the gas-phase dissociative ionization e⁻ + BF3(SMe2) → BF2(SMe2) + F⁺ + 2 e⁻ was studied in r2SCAN-D4//ωB97X-D3(BJ) (remark: not checked against measurements), where its minimum energy thermochemically required for the reaction at 0 K equals 24.52 eV.
Within ωB97M-V//ωB97X-D3(BJ), the gas-phase dissociative ionization e⁻ + Ge(NH2)2 → Ge(NH2) + NH2⁺ + 2 e⁻ (remark: not checked against measurements) is found to have a minimum energy thermochemically required for the reaction at 0 K of 14.70 eV.
Within r2SCAN-D4//ωB97X-D3(BJ), the gas-phase ion-pair formation e⁻ + PbMe → Pb⁺ + CH3⁻ + e⁻ (remark: not checked against measurements) is found to have a minimum energy thermochemically required for the reaction at 0 K of 8.69 eV.
Within r2SCAN-D4//ωB97X-D3(BJ), the gas-phase dissociative ionization e⁻ + Nb(NtBu)(NEt2)2 → Nb(NtBu)(NEt2) + NEt2⁺ (rearranged) + 2 e⁻ (remark: not checked against measurements; a ground state's spin is unsure) is found to have a minimum energy thermochemically required for the reaction at 0 K of 8.96 eV.
the gas-phase dissociative ionization e⁻ + Ti(NMe2)2(OH) → Ti(NMe2)(OH) + NMe2⁺ + 2 e⁻ was studied in PBE0-D3(BJ)//ωB97X-D3(BJ) (remark: not checked against measurements; a ground state's spin is unsure; the ion is taken intact, though it has a lower isomer), where its minimum energy thermochemically required for the reaction at 0 K equals 12.13 eV.
the gas-phase ion-pair formation e⁻ + SiCl2(NMe2) → SiCl2⁻ + NMe2⁺ + e⁻ was studied in ωB97M-V//ωB97X-D3(BJ) (remark: not checked against measurements; a ground state's spin is unsure; the ion is taken intact, though it has a lower isomer), where its minimum energy thermochemically required for the reaction at 0 K equals 9.86 eV.
the gas-phase dissociative ionization e⁻ + SiEt(NMe2)2 → Si(NMe2)2⁺ + C2H5 + 2 e⁻ was studied in PBE0-D3(BJ)//ωB97X-D3(BJ) (remark: not checked against measurements), where its minimum energy thermochemically required for the reaction at 0 K equals 9.00 eV.
the gas-phase dissociative electron attachment e⁻ + SiFBrI2 → SiBrI2 + F⁻ was studied in CCSD(T)//ωB97X-D3(BJ) (remark: not checked against measurements), where its minimum energy thermochemically required for the reaction at 0 K equals 2.92 eV.
the gas-phase dissociative ionization e⁻ + MoCp2H2 → MoCp2H⁺ + H + 2 e⁻ was studied in r2SCAN-D4//ωB97X-D3(BJ) (remark: not checked against measurements), where its minimum energy thermochemically required for the reaction at 0 K equals 8.78 eV.
Within r2SCAN-D4//ωB97X-D3(BJ), the gas-phase dissociative ionization e⁻ + nPr → C2H4⁺ + CH3 + 2 e⁻ (parent molecule: propyl radical) (remark: not checked against measurements) is found to have a minimum energy thermochemically required for the reaction at 0 K of 11.24 eV.
Within CCSD(T)//ωB97X-D3(BJ), the gas-phase dissociative ionization e⁻ + Nb(NtBu)H3 → NbH3 + NtBu⁺ (rearranged) + 2 e⁻ (remark: not checked against measurements; some of this molecule's thresholds have a large triples correction; a structure keeps a stray imaginary mode) is found to have a minimum energy thermochemically required for the reaction at 0 K of 12.48 eV.
Within B2GP-PLYP-D3(BJ)//ωB97X-D3(BJ), the gas-phase ion-pair formation e⁻ + SiMe3(OEt) → SiMe3⁺ + OEt⁻ + e⁻ (remark: not checked against measurements) is found to have a minimum energy thermochemically required for the reaction at 0 K of 9.58 eV.
Within r2SCAN-D4//ωB97X-D3(BJ), the gas-phase dissociative electron attachment e⁻ + MoCp2H → MoCp2 + H⁻ (remark: not checked against measurements) is found to have a minimum energy thermochemically required for the reaction at 0 K of 1.99 eV.
the gas-phase dissociative ionization e⁻ + IF2 → IF + F⁺ + 2 e⁻ was studied in r2SCAN-D4//ωB97X-D3(BJ) (remark: not checked against measurements), where its minimum energy thermochemically required for the reaction at 0 K equals 19.92 eV.
Within PBE0-D3(BJ)//ωB97X-D3(BJ), the gas-phase dissociative electron attachment e⁻ + SiCl2(NHtBu) → SiCl(NHtBu) + Cl⁻ (remark: not checked against measurements) is found to have a minimum energy thermochemically required for the reaction at 0 K of -0.67 eV.
the gas-phase ion-pair formation e⁻ + NEtMe2 → (CH3)2NCHCH3⁺ + H⁻ + e⁻ (parent molecule: ethyldimethylamine) was studied in PBE0-D3(BJ)//ωB97X-D3(BJ) (remark: not checked against measurements), where its minimum energy thermochemically required for the reaction at 0 K equals 8.27 eV.